Calculated properties

| compound | symmetry | method | remark | result |
|---|---|---|---|---|
| ScFeRuSi2 | I-4m2 | r²SCAN | - | unscreened plasma energy of free electrons 2.76 eV; least unscreened plasma energy over polarisations 2.58 eV; lowest plasmon 17.81 eV; sunlight absorbed by an opaque piece 44 %; daylight through a 10 nm film 24 %; width of hyperbolic range 0.00 eV |
| tetragonal Nb3Al2 | P4/mbm | r²SCAN | metallic, and in good metals electrons carry most of the heat | bulk over shear modulus 1.59; longitudinal sound speed 6.87 km/s; transverse sound speed 4.01 km/s; mean sound speed 4.45 km/s; Debye temperature 514 K; minimum lattice thermal conductivity 1.2 W/(m K) |
| SrLaPd | C2/m | r²SCAN | - | plasma frequency 2.27 eV; rms Fermi velocity 3.06 ×10⁵ m/s; resistivity times mean free path 30.9 ×10⁻¹⁶ Ω m²; lowest plasma frequency 1.77 eV; highest plasma frequency 2.69 eV; resistivity times mean free path along best axis 22.7 ×10⁻¹⁶ Ω m² |
| orthorhombic La6RuZn2 | Amm2 | r²SCAN | - | mean Bader basin volume (La) 28.7 Å³; mean Bader basin volume (Ru) 28.4 Å³; mean Bader basin volume (Zn) 30.8 Å³ |
| monoclinic CsTlBeBr4 | P2_1/m | r2SCAN + SOC | - | valence spin splitting 0.00 meV; valence spin splitting coefficient α 0.00 eV Å; conduction spin splitting 0.00 meV; conduction spin splitting coefficient α 0.00 eV Å |
| Sr2Ca6IrPt | Fm-3m | r²SCAN | - | nearest neighbours (Ca–Ir) 2.81 Å; nearest neighbours (Ca–Pt) 2.88 Å; nearest neighbours (Sr–Ca) 4.02 Å |
| orthorhombic YSiO2N | Cmcm | r²SCAN | - | hole mass (along c) 0.66 m_e; hole mass (along b) 2.3 m_e; hole mass (along a) 3.9 m_e |
| In2Si2O7 | C2/m | r2SCAN + SOC | - | valence spin splitting 0.00 meV; valence spin splitting coefficient α 0.00 eV Å; conduction spin splitting 0.00 meV; conduction spin splitting coefficient α 0.00 eV Å |
| monoclinic C2H3O7PU | P2_1/c | r2SCAN+rVV10 | - | electron mass (along b) 3.5 m_e; electron mass (along a) 8.8 m_e |
| KHI | R3m | r2SCAN+rVV10 | - | nearest neighbours (H–H) 0.75 Å; nearest neighbours (K–H) 2.83 Å; nearest neighbours (H–I) 3.35 Å; nearest neighbours (K–I) 3.50 Å |
| tetragonal RuPdPt2 | P4/mmm | HSE06 | - | calculated band gap 0.00 eV |
| Ti3V3Ga2 | R32 | r²SCAN | - | electrons per atom (filled shells, Ti 3d) 2.9; band centre from the Fermi level (filled shells, Ti 3d) -1.53 eV; electrons per atom (filled shells, V 3d) 3.9; band centre from the Fermi level (filled shells, V 3d) -1.47 eV; electrons per atom (filled shells, Ga 4s) 1.2; band centre from the Fermi level (filled shells, Ga 4s) -7.13 eV |
| triclinic CuC3N3H4Cl | P-1 | r2SCAN+rVV10 | - | electrons per atom (filled shells, H 1s) 0.6; band centre from the valence band top (filled shells, H 1s) -7.71 eV; electrons per atom (filled shells, Cl 3p) 5.7; band centre from the valence band top (filled shells, Cl 3p) -3.58 eV |
| monoclinic Sc2Ti2N3 | C2/m | r²SCAN | - | quadrupole coupling size (Ti) 26.7 MHz; highest NQR line (Ti) 5.62 MHz |
| tetragonal Ca4AgGa | P4/mmm | r²SCAN | - | reflectance (450 nm) 53 %; reflectance (550 nm) 69 %; reflectance (633 nm) 74 %; reflectance (650 nm) 76 % |
| triclinic TlCrSn2Cl8 | P-1 | r2SCAN+U+rVV10 | - | sizes of spin moments (with spin-orbit coupling, Cr) 2.72 μB; net spin moment (with spin-orbit coupling) 3.00 μB per formula unit |
| orthorhombic BaMg2Ir | Cmcm | r²SCAN | - | electrons per atom (filled shells, Ba 5p) 6.0; band centre from the Fermi level (filled shells, Ba 5p) -13.75 eV; electrons per atom (filled shells, Ir 5d) 8.9; band centre from the Fermi level (filled shells, Ir 5d) -1.96 eV |
| tetragonal Hf2FePtBi2 | I-42d | r²SCAN | - | field gradient Vzz (Hf) 2.25 ×10²¹ V/m²; field gradient's asymmetry (Hf) 0.50; quadrupole coupling size (Hf) 183 MHz; highest NQR line (Hf) 38.2 MHz; field gradient Vzz (Fe) 0.42 ×10²¹ V/m²; field gradient's asymmetry (Fe) 0.00 |
| Ca5Hg3 | I4/mcm | r²SCAN | - | elastic constant (C11) 38.6 GPa; elastic constant (C12) 31.2 GPa; elastic constant (C13) 28.6 GPa; elastic constant (C33) 33.9 GPa; elastic constant (C44) 16.6 GPa; elastic constant (C66) 15.5 GPa |
| tetragonal Ac2Be2SiO7 | P-42_1m | r²SCAN | - | electron density of states mass 0.44 m_e; effective density of conduction states at 300 K 7.4e+18 per cm³; distance to the next conduction band 0.97 eV; hole mass 2.4 m_e; hole density of states mass 2.4 m_e; effective density of valence states at 300 K 9.1e+19 per cm³ |
| tetragonal Ba2Pd4ZnSb3 | P-4m2 | r²SCAN | - | quadrupole coupling size (Zn) 12.7 MHz; highest NQR line (Zn) 3.80 MHz |
| tetragonal Sr2Pt3AuGa4 | P-4m2 | r²SCAN | - | bulk modulus 100 GPa |
| tetragonal CsOsO4 | I4_1/a | r²SCAN | - | field gradient Vzz (Cs) -2.38 ×10²¹ V/m²; field gradient's asymmetry (Cs) 0.00; quadrupole coupling size (Cs) 0.197 MHz; highest NQR line (Cs) 0.042 MHz; field gradient Vzz (O) 6.68 ×10²¹ V/m²; field gradient's asymmetry (O) 0.93 |
| Sc12In3Sn | P4/mmm | r²SCAN | - | electrons per atom (filled shells, Sn 5s) 1.4; band centre from the Fermi level (filled shells, Sn 5s) -7.94 eV; electrons per atom (filled shells, Sn 5p) 3.5; band centre from the Fermi level (filled shells, Sn 5p) -2.64 eV |